First-principles data

[PBE] beta-HV2 (space group C2/m): cell volume per atom = 9.6 Å³ per atom